Computed values

[GGA-PBEsol] cubic nickel monoaluminide (space group Pm-3m), surface step running in the [011] direction on the (100) facet with aluminum termination, unreconstructed, one layer high, from the vicinal (6 -1 1) surface with terraces 12.2 Å wide, lowest-energy edge termination in PBEsol at midway chemical potentials, whose least coordinated atom is Al with 7 neighbours, with 1 fewer Al atom per period than the crystal and its terraces would have: lowering of the step energy by relaxation (per period) = 194 meV, number of missing neighbours per period (within 2.98 Å, beyond the terraces') = 4, step period = 4.05 Å, step height = 2.86 Å
[r2SCAN+rVV10] Pt(111) with 0.9 Cl per nm² on its terrace, etch step *PtCl2 + *Cl → PtCl3(g) (the Pt is an adatom, and takes Cl from the terrace), 1.07 nm² cell (remark: its electronic state is in doubt): Pt-Cl distance at the transition state (a bond that the reaction forms) = 2.50 Å, Pt-Cl distance at the transition state (a bond that the reaction breaks, shorter of two) = 2.84 Å, Pt-Cl distance at the transition state (a bond that the reaction breaks, longer of two) = 4.49 Å, lower bound on the transition state's imaginary frequency = 116 cm-1